gas-phase reaction Mo(CO)5 + C6H5OH → MoH(OC6H5)(CO)5, second reactant: a molecular model of a phenolic hydroxyl; surface modeled: an oxidised carbon mask, or a resist | PW6B95-D3(BJ)//ωB97X-D3(BJ) (remark: not checked against measurements; the path may end in a higher isomer of the product) | reaction enthalpy at 298 K: 11.1 kJ/mol
zinc blende GaAs, Si–O defect pair (Si_{Ga}–O_{As}), charge -1, spin 1/2, about Cs symmetry, nucleus: Si with 1 O at 1.60 Å and 3 As at 2.37 to 2.50 Å, part of the defect, 3.8 Å from the atom with the most spin | PBEsol on HSE06 geometries (remark: this charge is never the stable one; not a gapped ground state in this method; rough, as it's sensitive to the k-mesh; the isotropic part lacks core polarization) | isotropic ²⁹Si hyperfine coupling a: -3.60 MHz | axial ²⁹Si hyperfine coupling b (A∥ = a + 2b): 0.14 MHz
initially bare rutile SnO2(110), after adsorbing 14.0 H per nm², removal of one surface atom as H2O(g), 1.29 nm² cell | r2SCAN+rVV10 (remark: not checked against measurements; a rebuilt layer, which a real surface needn't reach; an upper bound; electrons probably enter the slab's conduction band, so it's sensitive to the cell and method; sensitive to the slab's thickness) | removal energy (at the easiest site found, with any ligands taken from the surface): 0.82 eV
IrO2 (space group P42/mnm), rutile-type lattice, shear plane (110), shear direction [001], with relaxation of all other stresses | PBEsol | true shear stress (at 1.4% shear strain): 1.57 GPa | true shear stress (at 3.5% shear strain): 3.93 GPa | true shear stress (at 7% shear strain): 7.85 GPa | true shear stress (at 10.5% shear strain): 11.7 GPa | true shear stress (at 14% shear strain): 15.5 GPa | true shear stress (at 17.5% shear strain): 19.1 GPa
cleavage of the Si–As bond between SiF3 and AsH2 by HF2⁻ (aq), cluster model of arsenic-doped Si, plus 3 explicit H2O, etchant conc. 1 M, proceeding associatively | B3LYP-D4/C-PCM (remark: this method missed its lab check; rough, as its top isn't a saddle) | Gibbs energy rise at 25 °C (between the two points that set ωB97M-V's barrier): 33.4 kJ/mol
a-In–Ga–Zn–O with cation ratio In:Ga:Zn = 2:1:3, nearest metal to an H on metal at interstitial H (charge -1) | HSE06 ΔSCF on r2SCAN geometries (remark: not checked against measurements; a learned potential made the glass; without the cell's charged background, about 0.2 eV higher per unit of positive charge; some sites include a lasting rearrangement of the glass; most sites probably have a lower form) | core-level In 3d binding-energy shift (relative to its element's mean in the defect-free film, mean over the 3 sites where it's bonded to 4 O and 1 H): -0.14 eV | core-level In 3d binding-energy shift (relative to its element's mean in the defect-free film, mean over the 3 sites where it's bonded to 5 O and 1 H): -0.18 eV
hexafluorobutadiene adsorbed on hydroxylated wurtzite ZnO(0001), with 5.6 bridging OH per nm², coverage 0.92 per nm², intact | ωB97M-V//r2SCAN+rVV10 (remark: not checked against measurements; the slab has an unscreened polarization field; a bond of the surface opens) | adsorption energy (negative if bound): -2.59 eV
reaction Rh(C2H4)2(Cp)* → Rh(cyclo[CCHCHCHCH])(C2H4)2* + H* on Rh(211) precovered with 1.7 (Cp) per nm², cell cross-section 1.78 nm^2 | rev-vdW-DF2 (remark: this method missed its lab check on clean surfaces' barriers; the layer rearranges into a higher form than its reference, and a lower one may exist; the search may have missed a lower arrangement of the layer; the clean surface was searched harder than the layer; the clean surface's value is doubtful) | energy of the transition state less that on the clean surface, both relative to the gas: 0.64 eV
thermal ALD of NiSi on Ni/Si-terminated NiSi(010) (axes b < a < c) from Ni(CO)4, then SiH2I2, doses: 10 Pa for 2 s then 100 Pa for 10 s, with 5 s purges | a mean-field microkinetic model on r2SCAN+rVV10//rev-vdW-DF2 (worse than guessing on published processes) (remark: this model missed its lab check; growth from the precursor alone may be false; the model has no sink for the precursor's carbon, so any that stays limits growth; saturation is unsure, as dense layers rebuild the surface; unlimited, CVD-like growth from an endless supply of gas, off the film's composition, with solid C favoured) | net Ni growth per cycle (200 °C): 300 atoms/nm² | net Si growth per cycle (200 °C): 0.032 atoms/nm² | net Ni growth per cycle (300 °C): 2600 atoms/nm² | net Si growth per cycle (300 °C): 2.4 atoms/nm² | net Ni growth per cycle (400 °C): 14000 atoms/nm² | net Si growth per cycle (400 °C): 66 atoms/nm²
(0001) face of beta-Si3N4 bearing 6.0 fluorine atoms and 6.0 NH groups per square nanometer, etch step (*N)SiF3 + H2O(g) → *NH + SiF3(OH)(g) (H2O breaking the last Si-N back bond; once the site has reacted with 2 HF), supercell cross-section 1.50 nm² | RPBE//r2SCAN+rVV10 (remark: not checked against measurements) | adsorption energy before reaction (negative if bound): -0.11 eV | reaction energy (from the separated reactants to the separated products): -0.99 eV | reaction energy (from the separated reactants to the adsorbed products, before desorption): -0.79 eV | desorption energy of the gaseous product: -0.20 eV
reduced-density amorphous InGaZnO4 (ρ = 5.24 g cm⁻³), O atom (bonded to 2 Ga and 1 Zn; 2.50 Å from the defect) at interstitial H (charge -1; as a hydroxyl; nearest metals Zn at 2.5 Å, Zn at 2.6 Å, In at 2.8 Å, Ga at 2.9 Å and Zn at 3.1 Å) | HSE06 on r2SCAN geometries (remark: such values missed their lab check; a learned potential made the glass; the structure isn't a minimum in HSE06; metals trap two of the electrons, and in HSE06 such forms are almost never as stable as charge +1) | quadrupole coupling C_Q of ¹⁷O: 5.42 MHz
clean Si(001)-(2×1) surface, band of the umbrella of SiH3 bonded to Si (one mode per cell) at the reacting site after the step Si2H6(g) → Si2H5* + H* (at neighbouring atoms of two dimers in one row (bare Si and bare Ge)), supercell cross-section 2.4 nm² | r2SCAN+rVV10 (remark: not checked against measurements; the product may have lower forms) | infrared intensity (per cell, field normal to the surface): 0.1 km/mol
4H-SiC (space group P63mc), Al on Si's site next to Be on Si's site, 4H polytype, charge 0, spin 1/2, on the hexagonal site of Si and the quasi-cubic site of Si, about Cs symmetry, nucleus: C with 3 Si at 1.86 to 1.87 Å and 1 Be at 2.10 Å, with the most spin, mean of 2 alike | DD-PBE0 on HSE06 geometries (remark: the ground state is unsure; may be spin-contaminated) | isotropic ¹³C hyperfine coupling a: 39.0 MHz | axial ¹³C hyperfine coupling b (A∥ = a + 2b): 31.3 MHz | net spin on the atom (in its Voronoi cell): 0.333 electrons
NiSi2 (space group Fm-3m), migration of the Be interstitial | RPBE on r2SCAN geometries (remark: not checked against measurements) | migration barrier (in all three dimensions): 0.81 eV | solution energy at the highest saddle (against bulk Be): 3.08 eV
HfO2 (space group Pca21), Ti–Al defect pair (Ti_{Hf}–Al_{Hf}), energetically preferred configuration in each charge state | DD-r2SCAN (remark: the pair may not be bound; the supercell may bias an open shell's anisotropy; not checked against measurements) | slope of the formation energy with tensile biaxial strain in the (001) plane (charge -3, Fermi level at the valence band top): -75 meV/% | slope of the formation energy with tensile strain under uniaxial stress along [100] (charge -3, Fermi level at the valence band top): -2 meV/%
Si0.5Ge0.5(100)-(2×1), with one H on each dimer atom, etch step (*Ge)2(*SiH)Ge• + IF5(g) → (*Ge)2(*SiH)GeF + IF4(g) (the dangling bond taking F from IF5), 1.22 nm² cell | HSE06-D3(BJ)//r2SCAN+rVV10 (remark: its k-points omit Γ, so the gap may be too wide; one random arrangement of the alloy) | calculated gap of the thin slab with its surface states (before the step): 1.24 eV | highest occupied level of the slab (before the step, relative to vacuum): -5.15 eV | lowest unoccupied level of the slab (before the step, relative to vacuum): -3.92 eV | calculated gap of the thin slab with its surface states (at the transition state): 0.93 eV
the reaction SiI2CH3* → SiICH3* + I* on Si-terminated ZrSi2(021) (axes c < a < b) | r2SCAN+rVV10//rev-vdW-DF2 (remark: not checked against measurements) | reaction energy (each species adsorbed separately): -0.92 eV
splitting of the Si–Br bond in Si(SiH3)3–Br (a cluster mimicking Si after halogen-based etching) on reaction with HF under aqueous conditions, plus 6 explicit H2O, etchant conc. 1 M, proceeding associatively | ωB97M-V/SMD//B3LYP-D4 (remark: this method missed its lab check; no saddle was found, so a constrained structure stands in for it) | Gibbs energy of the first transition state relative to the separated reactants (Si-F forms, 25 °C): 33.8 kJ/mol
amorphous In-Zn mixed oxide with a molar In-to-Zn ratio of 5:1, Zn atom (bonded to 4 O; 2.25 Å from the defect) at interstitial H (charge -1; as H on metal; nearest metals In at 1.8 Å, In at 1.9 Å, Zn at 2.2 Å, Zn at 3.5 Å and In at 3.5 Å) | HSE06 on r2SCAN geometries (remark: such values missed their lab check; a learned potential made the glass; usually not the lowest form at this charge) | quadrupole coupling C_Q of ⁶⁷Zn: 21.7 MHz
2H-MoS2 (space group P63/mmc), C on S's site next to Re on Mo's site, 2H polytype, at the measured lattice, charge +1, atom: Re with 1 C at 2.01 Å and 5 S at 2.39 to 2.40 Å, part of the defect | r2SCAN | Bader charge of Re (ground state): 1.04 e
α-In2Se3-structured GaInSe2Te monolayer ordered Se-Ga-Te-In-Se from its bottom face, relaxed from a polar starting structure with the fourfold-coordinated metal at the bottom and the sixfold-coordinated one on top | LDA (remark: not checked against measurements; rough, as the gap is nearly or fully closed; another form is lower than the polar one) | thickness between its outer atomic planes: 6.78 Å | height of the middle anion above the metals' mean: 0.320 Å | out-of-plane 2D polarization (positive upward): -8.85 pC/m | electrostatic potential step (vacuum above minus below): -0.999 V
yttrium-doped ZrO2, monoclinic P21/c polymorph, 12.5% cation-site substitution, 3.12% of O sites vacant as compensation, coherent with the (001) plane of the polar phase at -2% biaxial strain, in its own most stable orientation, one SQS supercell (Zr28Y4O62) | r2SCAN+rVV10 | volume per cation site: 34.70 Å³ | mean in-plane stress (positive if tensile): -8.8 GPa
rutile TiO2 (space group P42/mnm), Pd at the Ti position, charge +1, spin 1/2, about C1 symmetry, nucleus: Ti with 6 O at 1.82 to 2.19 Å, 2.19 Å from the atom with the most spin | DD-PBE0 on HSE06 geometries (remark: a lower, rearranged state exists) | net spin on the atom (in its Voronoi cell): -0.016 electrons
antiparallel bilayer of GaSe-type AlSe on SnS2 sliding from AbC AccA to AbC BaaB stacking, site order bottom to top, uppercase = anion, coherently strained layers | LDA (remark: not checked against measurements) | peak interlayer shear stress (out of AbC AccA stacking): 381 MPa